Calculated properties

Q: What does DFT-r2SCAN give for Sr₂Pt₇AlP₃ in No. 119?
A: The rigidity modulus is 50 GPa and the E is 137 GPa.

Task: estimate the DFT-r2SCAN result for Gd3Pd2In3 in P-62m.
Answer: rigidity modulus 32 GPa and E 84 GPa